Calculated properties

We ran r2SCAN on a neutral O vacancy in Lu2O2S [P-3m1] (30-atom cell, from the pure elements) and found that its defect formation enthalpy ΔH<sub>f</sub> is 6.8 eV.

We ran r2SCAN on a neutral aluminum-on-gallium antisite defect (Al<sub>Ga</sub>) in GaAlBN<sub>3</sub> [Cmc2<sub>1</sub>] (supercell size: 24 atoms, reference: pure elements) and found that its defect formation enthalpy ΔH<sub>f</sub> is -2.0 eV.

When a neutral nickel-on-yttrium antisite defect (Ni<sub>Y</sub>) (14-fold site) in Y<sub>5</sub>Ni<sub>2</sub>Bi [Fmmm] (supercell size: 32 atoms, reference: pure elements) is calculated with r2SCAN, the defect formation enthalpy ΔH<sub>f</sub> is 0.3 eV.

When a neutral Pt vacancy (next to 4 Au and 8 Pt) in Pt3Au [Pmmm] (32-atom cell, Pt-rich) is calculated with r2SCAN, the defect formation enthalpy ΔH<sub>f</sub> is 0.7 eV.

When a neutral missing lanthanum atom (v<sub>La</sub>) in Li<sub>2</sub>LaBiSe<sub>4</sub> [P2/m] (supercell size: 32 atoms, reference: pure elements) is calculated with MACE-MPA-0 (machine-learned potential), the defect formation enthalpy ΔH<sub>f</sub> is 6.8 eV.

When a neutral selenium-on-tellurium antisite defect (Se<sub>Te</sub>) (site 1 of 2) in ordered In<sub>0.25</sub>Ga<sub>0.75</sub>Te<sub>0.25</sub>Se<sub>0.75</sub> [P1] (supercell size: 32 atoms, reference: pure elements) is calculated with optB88-vdW (remark: doubtful: it includes the strain energy of another functional's geometry), the defect formation enthalpy ΔH<sub>f</sub> is -0.6 eV.

We ran SOGGA on a neutral In vacancy (next to 3 In and 6 Ni) in RhNi5In3Sn3 [Pmm2] (24-atom cell, from the pure elements) (remark: doubtful: it includes the strain energy of another functional's geometry) and found that its defect formation enthalpy ΔH<sub>f</sub> is 2.3 eV.

We ran PBEsol on a neutral missing sulfur atom (v<sub>S</sub>) (site 1 of 2) in BaHf<sub>4</sub>S<sub>8</sub> [R-3m] (supercell size: 26 atoms, reference: pure elements) and found that its defect formation enthalpy ΔH<sub>f</sub> is 4.2 eV.

We ran r²SCAN+SOC on a neutral missing sulfur atom (v<sub>S</sub>) (next to 2 Cd and 2 Mg) in MgCd<sub>5</sub>S<sub>2</sub>Te<sub>4</sub> [Cm] (supercell size: 24 atoms, reference: pure elements) (remark: doubtful: it includes the strain energy of another functional's geometry) and found that its defect formation enthalpy ΔH<sub>f</sub> is 3.5 eV.

We ran SevenNet-0 (machine-learned potential) on a neutral C vacancy in GeSi6C [Pmm2] (32-atom cell, from the pure elements) and found that its defect formation enthalpy ΔH<sub>f</sub> is 0.0 eV.

We ran PET-MAD-S 1.6 (machine-learned potential) on a neutral As-on-Al antisite (site 2 of 3) in Al6PAs5 [P-4m2] (48-atom cell, from the pure elements) and found that its defect formation enthalpy ΔH<sub>f</sub> is 2.4 eV.

When a neutral scandium-on-zinc antisite defect (Sc<sub>Zn</sub>) (site 1 of 3) in ScAu<sub>4</sub>Zn<sub>3</sub> [P4/mmm] (supercell size: 32 atoms, reference: pure elements) is calculated with r²SCAN+SOC (remark: doubtful: it includes the strain energy of another functional's geometry), the defect formation enthalpy ΔH<sub>f</sub> is -0.5 eV.

We ran HSE06 on a neutral missing aluminum atom (v<sub>Al</sub>) in Hf<sub>2</sub>PtAl<sub>2</sub> [P4/mbm] (supercell size: 40 atoms, reference: pure elements) (remark: doubtful: it includes the strain energy of another functional's geometry) and found that its defect formation enthalpy ΔH<sub>f</sub> is 3.0 eV.

When a neutral arsenic-on-indium antisite defect (As<sub>In</sub>) (site 2 of 2) in In<sub>2</sub>Al<sub>5</sub>As<sub>7</sub> [Cm] (supercell size: 42 atoms, reference: pure elements) is calculated with r2SCAN, the defect formation enthalpy ΔH<sub>f</sub> is 2.0 eV.

When the neutral aluminum self-interstitial (Al<sub>i</sub>) in ScPtAl [Pnma] (supercell size: 24 atoms, reference: pure elements) is calculated with r2SCAN, the defect formation enthalpy ΔH<sub>f</sub> is 2.0 eV.

We ran r²SCAN+SOC on the neutral potassium self-interstitial (K<sub>i</sub>) in KBaTa<sub>2</sub>O<sub>6</sub> [Fm-3m] (supercell size: 30 atoms, reference: pure elements) (remark: doubtful: it includes the strain energy of another functional's geometry) and found that its defect formation enthalpy ΔH<sub>f</sub> is 6.2 eV.